{"compound": "a-InGaZnO4 obtained at a quenching rate of 3 K ps⁻¹", "system": "Zn atom (bonded to 4 O; 2.99 Å from the defect) at interstitial H (charge +1; as a hydroxyl; nearest metals Zn at 2.4 Å, In at 2.6 Å, In at 2.7 Å, Zn at 2.9 Å and Zn at 3.0 Å)", "method": "LAK on r2SCAN geometries", "remark": "such values missed their lab check; a learned potential made the glass", "quadrupole coupling C_Q of ⁶⁷Zn [MHz]": -8.4}